Computed values

HSEsol predicts that BaMg8Hg15Cd8S32 (I-4) has a calculated band gap with spin-orbit coupling of 1.70 eV, a density of 5.56 g/cm³ and an energy above competing phases of 40 meV/atom. r2SCAN+rVV10 gives orthorhombic TaRhSi (Pnma) a formation energy of -0.90 eV/atom. r2SCAN+U gives triclinic Mg8V5O16 (P1) a bulk modulus of 166 GPa. r2SCAN+U+rVV10 predicts that Ni5(TeO3)4Br2 (C2/c) has a density of 5.48 g/cm³ and an energy above competing phases of 5 meV/atom. r2SCAN+rVV10 predicts that orthorhombic Ag2PbSeS2 (Cmc2_1) has a volume of 26.1 Å³/atom. r2SCAN+rVV10 gives the (010) face of orthorhombic RbGdHgS3 (Cmcm) a surface energy of 0.35 J/m2. r²SCAN gives hexagonal IrAl3 (P6_3/mmc) a bulk modulus of 165 GPa. r²SCAN gives monoclinic Ni19Ge12 (C2) a formation energy of -0.27 eV/atom. r²SCAN gives hexagonal Zr6FeTe2 (P-62m) a net magnetic moment of 0.15 μB/atom. r2SCAN, against HSE06's band edges gives a Fe_i center in orthorhombic Sr2SnO4 (Cmce) a defect's donor level, below the conduction-band bottom of 0.37 eV and a defect's deepest level, from the nearer band edge of 2.21 eV. r2SCAN+rVV10 gives ZnInAsTe (R3m) a bulk modulus of 56 GPa. HSEsol gives monoclinic Al31Ge16BiTe16 (P2) a formation energy of -0.23 eV/atom. r²SCAN gives the (100) face of cubic Ca3Pt4Cd8 (Fm-3m) a surface energy of 0.93 J/m2. r²SCAN gives the (101) face of orthorhombic NdZrIr (Pnma) (remark: perhaps lowered by a distortion) a surface energy of 1.20 J/m2. r²SCAN gives orthorhombic HfZr2N4 (Pnma) a bulk modulus of 240 GPa. r2SCAN+rVV10 predicts that the (121) face of tetragonal MgCdGe2P4 (I-4) has a surface energy of 0.99 J/m2. HSE predicts that monoclinic In2V2O7 (C2/m) has a calculated least direct gap of 2.52 eV, a density of 5.05 g/cm³ and an energy above competing phases of 17 meV/atom. HSE gives Mg3Se2S (P-3m1) a calculated least direct gap of 3.64 eV and a calculated band gap with spin-orbit coupling of 2.64 eV. r²SCAN predicts that Fe5Ga2Al (I4/mmm) has a net magnetic moment of 1.52 μB/atom. HSE predicts that tetragonal CaCd3O4 (I4/mmm) has a calculated least direct gap of 2.68 eV. r²SCAN gives UCu5In (Pnma) a largest atomic moment of 2.36 μB, a magnetisation of 0.00 T, a size of the spin polarisation at Fermi level of 0.00 % and a lead of parallel spins over the best other order of -22 meV per magnetic atom. r2SCAN+rVV10 gives the (20-23) face of alpha-Zr (P6_3/mmc) a work function of 3.67 eV. In experiments on Zr (P63/mmc), the work function is 4 eV (polycrystal, preferred literature value). r2SCAN with spin-orbit coupling gives CdBe4Te5 (I-4) a split-off energy of the valence edge in r2SCAN of 0.902 eV, a spin splitting at the valence edge in r2SCAN of 0.000 meV, a linear coefficient of the valence edge's spin splitting in r2SCAN of 0.11 eV Å, a share of Rashba's pattern in the valence edge's spins in r2SCAN of 0.00 % and a share of the valence edge's spins on one axis in r2SCAN of 50 %. r²SCAN predicts that orthorhombic AcTaO4 (Cmc2_1) has a volume of 14.2 Å³/atom.